According to DFT (PBEsol), a thin film exposing the (101) face of Cu1 Nb2 (~8 Å thick) has a density of states within about 0.2 eV of the Fermi level of 1.262 states/eV per atom. At the DFT (PBEsol) level, TaNb4CN4 (space group I4mm) shows an elastic constant C33 of 623.7 GPa, an elastic constant C44 of 104.7 GPa, a Poisson's ratio (Hill average) of 0.291, a longitudinal speed of sound in a polycrystal of 7.449 km/s, a transverse speed of sound in a polycrystal of 4.044 km/s and an elastic Debye temperature of 610.8 K. At the DFT (r2SCAN) level, half-Heusler TiNiGe (space group F4̄3m) shows a volume of 14.8 Å³ per atom. At the vdW-DF-cx level, the (100) surface plane of monoclinic Ir3 Y1 (space group C2/m) (slab thickness = 8.6 Å) shows a work function of 3.99 eV. According to HISS, the (100) surface plane of tetragonal Li1 S2 Y1 (space group I4₁/amd) (slab thickness = 10.8 Å) has an electron affinity of 2.81 eV. At the hybrid DFT (HSE06) level, the neutral point defect As(P) in tetragonal Al2 As1 P1 (space group P4̄m2) (32-atom simulation cell) shows a computed widest gap near the Fermi level of 1.932 eV and a computed gap between filled and empty levels of 1.932 eV. According to DFT (r2SCAN), Br substituting for S (site 2 of 3) in wurtzite-stannite Cu2CdGeS4 (space group Pmn21) (1 in 16) has a computed widest gap near the Fermi level of 0.211 eV and a computed gap between filled and empty levels of 0.211 eV. Experiment gives undoped Cu2CdGeS4 (orthorhombic, Pmn21) a band gap of 2.05 eV. At the HISS level, the point defect Hf(Nb) in orthorhombic F1 K1 Nb2 O6 Sr1 (space group Immm) (sublattice concentration 1/8) (remark: doubtful) shows a net spin moment of the cell of 1 μB. According to HISS, the (101̄0) surface plane of hexagonal Ba2 Pt3 Zn6 (space group P6̄2m) (slab thickness = 13.5 Å) has a work function of 2.79 eV. At the DFT (PBEsol) level, the neutral point defect V(Ra) in cubic H6 Ir1 Na1 Ra1 (space group F4̄3m) (pure-element reservoirs, 36-atom supercell) shows a formation energy of 7.96 eV. At the DFT (r2SCAN) level, tetragonal Cs1 Na1 Te1 (space group P4/nmm) shows a volume of 40.7 Å³ per atom. At the hybrid DFT (HSE06) level, monoclinic Cd4 S4 Se1 Zn1 (space group Cm) shows a computed widest gap near the Fermi level of 2.114 eV and a computed gap between filled and empty levels of 2.114 eV.